First-principles data

low-density a-InGaZnO4 model with ρ = 5.24 g·cm⁻³, In atom (bonded to 5 O at 2.10 to 2.19 Å), defect-free, melt-quenched sample 8 by HSE06 on r2SCAN geometries (remark: such values missed their lab check, which had only other elements; a learned potential made the glass) → quadrupole coupling C_Q of ¹¹⁵In 355 MHz
amorphous In-Ga-Zn oxide (In:Ga:Zn = 1:3:2), In atom (with a share of the trapped electrons; neighbours O at 2.08, 2.16, 2.24 and 2.35 Å; nearest metal Ga at 2.70 Å; 2.13 Å from the defect) at an O vacancy holding one H (charge -1; as H on metal; the missing O was bonded to 3 Ga; nearest metals Ga at 1.4 Å, In at 2.1 Å, Zn at 2.4 Å, Ga at 3.3 Å and Ga at 3.4 Å) by HSE06 on r2SCAN geometries (remark: such values missed their lab check, which had only other elements; a learned potential made the glass; metals trap two of the electrons, and in HSE06 such forms are almost never as stable as charge +1) → quadrupole coupling C_Q of ¹¹⁵In -277 MHz, field-gradient asymmetry η 0.32
amorphous indium gallium zinc oxide with an atomic ratio of In:Ga:Zn = 2:1:1, In atom (bonded to 5 O; to 6 O without the defect; 3.39 Å from the defect) at an O vacancy (charge 0; the missing O was bonded to 3 In and 1 Ga; nearest metals In at 1.8 Å, Ga at 1.9 Å, In at 2.6 Å, In at 3.4 Å and In at 3.6 Å) by DFT-r2SCAN (remark: such values missed their lab check, which had only other elements; a learned potential made the glass) → quadrupole coupling C_Q of ¹¹⁵In -307 MHz, field-gradient asymmetry η 0.66
amorphous indium gallium zinc oxide with an atomic ratio of In:Ga:Zn = 3:2:1, In atom (bonded to 6 O at 2.09 to 2.21 Å), defect-free, melt-quenched sample 1 by LAK on r2SCAN geometries (remark: such values missed their lab check, which had only other elements; a learned potential made the glass; the sign means little, as η is near 1) → quadrupole coupling C_Q of ¹¹⁵In -85 MHz
a-InZnO (In:Zn = 5:1), In atom (bonded to 5 O; to 6 O without the defect; 2.33 Å from the defect) at an O vacancy (charge 0; the missing O was bonded to 4 In; nearest metals In at 2.0 Å, In at 2.1 Å, In at 2.3 Å, In at 2.4 Å and In at 3.5 Å) by LAK on r2SCAN geometries (remark: such values missed their lab check, which had only other elements; a learned potential made the glass; it may ionize in a larger cell) → quadrupole coupling C_Q of ¹¹⁵In 208 MHz
amorphous In-Ga-Zn oxide (In:Ga:Zn = 3:1:2), In atom (with a share of the trapped electrons; neighbours O at 2.08, 2.16, 2.17 and 2.57 Å; nearest metal Zn at 3.14 Å; 3.02 Å from the defect) at interstitial H (charge -1; as a hydroxyl; nearest metals Zn at 2.5 Å, Ga at 2.9 Å, In at 2.9 Å, Ga at 2.9 Å and In at 3.0 Å) by LAK on r2SCAN geometries (remark: such values missed their lab check, which had only other elements; a learned potential made the glass; it may ionize in a larger cell; metals trap two of the electrons, and in HSE06 such forms are almost never as stable as charge +1) → quadrupole coupling C_Q of ¹¹⁵In -211 MHz, field-gradient asymmetry η 0.39
amorphous In2O3, In atom (bonded to 5 O at 2.08 to 2.23 Å) (the lower in coupling of 2 such), defect-free, melt-quenched sample 2 by HSE06 on r2SCAN geometries (remark: such values missed their lab check, which had only other elements; a learned potential made the glass) → quadrupole coupling C_Q of ¹¹⁵In -217 MHz
a-InGaO (In:Ga = 3:1), In atom (bonded to 7 O at 2.13 to 2.62 Å), defect-free, melt-quenched sample 3 by LAK on r2SCAN geometries (remark: such values missed their lab check, which had only other elements; a learned potential made the glass) → quadrupole coupling C_Q of ¹¹⁵In -132 MHz
amorphous In-Ga-Zn oxide (In:Ga:Zn = 4:2:3), In atom (bonded to 4 O; to 5 O without the defect; 2.57 Å from the defect) at an O vacancy (charge +2; the missing O was bonded to 4 In; nearest metals In at 2.3 Å, In at 2.3 Å, In at 2.6 Å, In at 2.6 Å and In at 3.3 Å) by DFT-r2SCAN (remark: such values missed their lab check, which had only other elements; a learned potential made the glass; the sign means little, as η is near 1) → quadrupole coupling C_Q of ¹¹⁵In 187 MHz, field-gradient asymmetry η 0.94
a-InZnO (In:Zn = 1:1), In atom (bonded to 6 O at 2.15 to 2.39 Å), defect-free, melt-quenched sample 1 by HSE06 on r2SCAN geometries (remark: such values missed their lab check, which had only other elements; a learned potential made the glass) → quadrupole coupling C_Q of ¹¹⁵In 154 MHz
amorphous indium gallium zinc oxide with an atomic ratio of In:Ga:Zn = 10:1:1, In atom (bonded to 6 O; 3.44 Å from the defect) at an O vacancy holding one H (charge +1; as H on metal; the missing O was bonded to 3 In; nearest metals In at 2.1 Å, In at 2.2 Å, In at 2.3 Å, In at 3.5 Å and In at 3.8 Å) by LAK on r2SCAN geometries (remark: such values missed their lab check, which had only other elements; a learned potential made the glass) → quadrupole coupling C_Q of ¹¹⁵In -67 MHz
amorphous indium gallium zinc oxide with an atomic ratio of In:Ga:Zn = 5:1:6, In atom (bonded to 5 O; to 6 O without the defect; 2.24 Å from the defect) at an O vacancy (charge +2; the missing O was bonded to 4 In; nearest metals In at 1.8 Å, In at 2.2 Å, In at 2.2 Å, In at 2.8 Å and In at 3.6 Å) by LAK on r2SCAN geometries (remark: such values missed their lab check, which had only other elements; a learned potential made the glass; includes a lasting rearrangement of the glass) → quadrupole coupling C_Q of ¹¹⁵In -219 MHz
amorphous In-Ga-Zn oxide (In:Ga:Zn = 5:1:3), In atom (bonded to 6 O at 2.13 to 2.34 Å), defect-free, quenched sample 1 by DFT-r2SCAN (remark: such values missed their lab check, which had only other elements; a learned potential made the glass) → quadrupole coupling C_Q of ¹¹⁵In -164 MHz, field-gradient asymmetry η 0.89
amorphous In-Zn oxide (In:Zn = 1:2), In atom (bonded to 6 O; 3.80 Å from the defect) at an O vacancy (charge 0; the missing O was bonded to 4 In; nearest metals In at 1.7 Å, In at 1.8 Å, In at 2.5 Å, Zn at 2.9 Å and In at 2.9 Å) by DFT-r2SCAN (remark: such values missed their lab check, which had only other elements; a learned potential made the glass; includes a lasting rearrangement of the glass) → quadrupole coupling C_Q of ¹¹⁵In 274 MHz, field-gradient asymmetry η 0.59
amorphous indium gallium zinc oxide with an atomic ratio of In:Ga:Zn = 2:3:1, In atom (bonded to 5 O; to 6 O without the defect; 2.60 Å from the defect) at an O vacancy holding one H (charge -1; as H on metal; the missing O was bonded to 2 In, 1 Ga and 1 Zn; nearest metals In at 1.5 Å, In at 1.8 Å, In at 2.6 Å, In at 2.8 Å and Ga at 3.4 Å) by DFT-r2SCAN (remark: such values missed their lab check, which had only other elements; a learned potential made the glass; metals trap two of the electrons, and in HSE06 such forms are almost never as stable as charge +1) → quadrupole coupling C_Q of ¹¹⁵In 170 MHz, field-gradient asymmetry η 0.85
amorphous indium gallium zinc oxide with an atomic ratio of In:Ga:Zn = 2:1:2, In atom (bonded to 6 O; 3.74 Å from the defect) at interstitial H (charge -1; as a hydroxyl; nearest metals Ga at 2.4 Å, Zn at 2.4 Å, Zn at 2.6 Å, Zn at 2.7 Å and Zn at 2.9 Å) by HSE06 on r2SCAN geometries (remark: such values missed their lab check, which had only other elements; a learned potential made the glass; metals trap two of the electrons, and in HSE06 such forms are almost never as stable as charge +1; includes a lasting rearrangement of the glass) → quadrupole coupling C_Q of ¹¹⁵In 250 MHz